With r2SCAN, we obtain for CrMnRh6 [P-6m2, #187] an a of 5.416 Å and a c-axis lattice parameter of 4.302 Å.